Simulation summary

* rhombohedral Sn2Pd4MgY [R-3m, rhombohedral]: r2SCAN meta-GGA bulk modulus B_0 114 GPa